Calculations on MgPbSn4Se6 (P2/m) with DFT-PBEsol yield a formation energy per atom of -0.57 eV atom⁻¹.

Calculations on Ga4AsBi3 (I-42m) with DFT (r2SCAN) yield a formation energy per atom of -0.11 eV atom⁻¹.

Calculations on Y2NiZnSi2 (Pmm2) with PET-OMat-S (machine-learned potential) yield a formation energy per atom of -0.74 eV atom⁻¹.

Calculations on SrZrF6 (P312) with PET-MAD-S 1.6 (machine-learned potential) yield a formation energy per atom of -4.13 eV atom⁻¹.

Calculations on Ca3Mg2Cu2As4 (P-3m1) with DFT (r2SCAN) yield a formation energy per atom of -1.03 eV atom⁻¹.

Calculations on SrAgCu2 (R-3m) with MACE-MPA-0 (machine-learned potential) yield a formation energy per atom of -0.08 eV atom⁻¹.

Calculations on Hg5AuCu2 (I4/mmm) with DFT-PBEsol yield a formation energy per atom of 0.16 eV atom⁻¹.

Calculations on ScAuTe2 (R-3m) with SevenNet-0 (machine-learned potential) yield a formation energy per atom of -0.77 eV atom⁻¹.

With PET-MAD-S 1.6 (machine-learned potential), we obtain for ZrCuAl2 (P4/mmm) a formation energy per atom of -0.45 eV atom⁻¹.

Calculations on Cs4AuBr3 (Cmmm) with GAM yield a formation energy per atom of -1.47 eV atom⁻¹.

Calculations on Ta3Pt4 (I4/mmm) with LAK (remark: doubtful: it includes the strain energy of another functional's geometry) yield a formation energy per atom of -0.76 eV atom⁻¹.

With PET-OMat-S (machine-learned potential), we obtain for NiAu2Zn (P4mm) a formation energy per atom of -0.11 eV atom⁻¹.